First-principles data

PBEsol on HSE06+D3(BJ) geometries gives the model's 32 Se atoms bonded to three W in the monolayer WSe2 in a stack of h-BN on monolayer WSe2 (remark: atoms' shifts narrowly missed their lab check; one small model of the interface) a mean initial-state Se 3d binding-energy shift (relative to the mean line inside the monolayer WSe2) of 0.00 eV, a lowest initial-state Se 3d binding-energy shift (relative to the mean line inside the monolayer WSe2) of 0.00 eV and a highest initial-state Se 3d binding-energy shift (relative to the mean line inside the monolayer WSe2) of 0.01 eV.